Calculated properties

Calculations on DyScRu₂Os₂Si₂C₂ (space group Amm2, #38) with DFT-r2SCAN yield a formation energy per atom of -0.6 eV atom⁻¹. With r²SCAN+rVV10 with HSE06 band edges, we obtain for CdO(100) covered by TbHg(100) (remark: this method failed a lab check: a barrier's change between two metals on one substrate; 4f levels left out) an n-type SBH of -1.25 eV and a p-type SBH of 2.13 eV.